[r2SCAN+D3(BJ)] cubic Ag₁₅P₄S₁₆Cl₃ [I-43d], +1.5% biaxial strain in the (110) plane (remark: doubtful: the cells may differ in a second way, such as a distortion that only some of them made, so their differences needn't come from the stated change): strain energy = -1.267 meV per atom, mean biaxial stress (tension positive) = 0.566 GPa
[DFT-r2SCAN] cubic silver chromium manganese selenide AgCr₄MnSe₈ [F-43m]: density of states within about 0.4 eV of the Fermi energy = 0.238 states/eV per atom, spin polarisation in the vicinity of the Fermi level = 75.68 %, largest local magnetic moment (spin contribution) = 4.114 Bohr magnetons